According to r2SCAN+rVV10, a surface Co atom (bonded to 9 Co, and to W of the adsorbate; 0.1 Å below the adsorbate-free surface's top heavy atom) beside intact adsorbed WCl5 on pristine cobalt (0001) substrate (surface coverage 1.19 nm⁻²) has a min. Co-Co bond distance of 2.32 Å, a longest Co–Co bond of 2.49 Å and a length of the Co-W bond to the adsorbed species of 2.44 Å.